First-principles data

compound & symmetry & system & functional & remark & E$_{form}$(ε = -1%) − E$_{form}$(ε = 0), uniaxial σ ∥ [110], q = 0, lowest-energy orientation [meV] \\
\hline
zinc-blende SiGe & F-43m, cubic & nickel-on-silicon substitution, alloy with ordered site occupancies, energetically preferred defect structure taken separately for each charge & HSE06 hybrid DFT & the same atoms are lower as another defect; the spin is unsure; it may have changed its form; not checked against measurements & -84 \\